First-principles data

the ZnAu4LaMg2 (11-20) surface (R-3m, no. 166) (t_film = 6.8 Å) was studied in r²SCAN+D3(BJ)-ATM (remark: doubtful: it includes the strain energy of another functional's geometry), where its surface formation energy equals 1.12 J/m².

the KHSeO3 (110) surface (P-1, no. 2) (t_film = 10.0 Å) was studied in hybrid DFT (HSE06), where its surface formation energy equals 0.18 J/m².

Within r²SCAN+D4, the GaIn3N2As2 (010) surface (Cm, no. 8) (t_film = 9.6 Å) (remark: doubtful: it includes the strain energy of another functional's geometry) is found to have a surface formation energy of 0.77 J/m².

Within r²SCAN+SOC, the ZnPtSrBa (11-20) surface (R3m, no. 160) (t_film = 4.4 Å) (remark: doubtful: it includes the strain energy of another functional's geometry) is found to have a surface formation energy of 0.52 J/m².

Within hybrid DFT (HSE06), the (100) surface of Fe5Ga (Cmmm) (5.9 Å film) (remark: doubtful: it includes the strain energy of another functional's geometry) is found to have a surface formation energy of 2.01 J/m².

the Zn4CdSe3Te2 (010) surface (Imm2, no. 44) (t_film = 4.2 Å) was studied in PET-OMat-S (machine-learned potential), where its surface formation energy equals 0.20 J/m².

the L1₂-ordered AgPd3 (111) surface (t_film = 11.3 Å) was studied in hybrid DFT (HSE06) (remark: doubtful: it includes the strain energy of another functional's geometry), where its surface formation energy equals 1.18 J/m².

The (010) surface of Hf3Mo2Pd (Cmmm) (6.9 Å film) was studied in TM (remark: doubtful: it includes the strain energy of another functional's geometry), where its surface formation energy equals 2.91 J/m².

the Al3Ni2CoRu2 (11-20) surface (R3m, no. 160) (t_film = 8.2 Å) was studied in DFT (r2SCAN), where its surface formation energy equals 2.15 J/m².

Within PET-OMat-S (machine-learned potential), the Fe4ScAs2 (100) surface (P42/mnm, no. 136) (t_film = 3.5 Å) is found to have a surface formation energy of 1.49 J/m².

the Cd2BaK2Te4 (010) surface (C2/m, no. 12) (t_film = 4.6 Å) was studied in DFT (PBEsol), where its surface formation energy equals 0.28 J/m².

the TiTbSi (100) surface (P4/nmm, no. 129) (t_film = 6.0 Å) was studied in MACE-MPA-0 (machine-learned potential), where its surface formation energy equals 1.46 J/m².

the Ti3PN (110) surface (Cmcm, no. 63) (t_film = 12.1 Å) was studied in PET-MAD-S 1.6 (machine-learned potential), where its surface formation energy equals 2.45 J/m².

The (010) surface of Au3Ge2 (P-1) (5.3 Å film) was studied in DFT (PBEsol), where its surface formation energy equals 0.59 J/m².

Within DFT (r2SCAN), the (010) surface of La6RuTe5 (C2/m) (13.4 Å film) is found to have a surface formation energy of 0.57 J/m².

Within PET-OMAD-S (machine-learned potential), the Pt2Ir (10-10) surface (P-3m1, no. 164) (t_film = 7.2 Å) is found to have a surface formation energy of 2.13 J/m².